formula  case  method  remark  hole optical effective mass [m_e]  unscreened Drude plasma energy [eV]
AlSb (F-43m) with Be on 1.56% of the Al sites (2.7×10²⁰ cm⁻³)  periodic array of neutral dopants, at the undoped r2SCAN+rVV10 lattice, no spin-orbit coupling  TASK on r2SCAN geometries  the same calculation in HSE06 missed its lab check  0.399  0.962
heavily doped AlAs (F-43m) with 3.12% substitution of Al by Be ([Be] = 6.8×10²⁰ cm⁻³)  periodic array of neutral dopants, at the undoped r2SCAN lattice, no spin-orbit coupling  r2SCAN  the same calculation in HSE06 missed its lab check  0.552  1.31